GGA-PBE run on PbSiGeC in R3m, on the lattice of SnSiGeC finished: density of states at the Fermi level = 0.051 states/eV per atom
DFT-LDA run on monoclinic Tl₅Ga₃ in C2/m, No. 12 finished: density of states at the Fermi level = 0.505 states/eV per atom
r2SCAN meta-GGA run on C54 NbSi₂ finished: density of states at the Fermi level = 0.276 states/eV per atom
r2SCAN meta-GGA run on TaZrSi2 in R-3m, -2% biaxial strain in the (0001) plane finished: density of states at the Fermi level = 0.622 states/eV per atom, strain energy E_s = 7.710 meV per atom, ⟨σ_∥⟩ (tension positive) = -3.412 GPa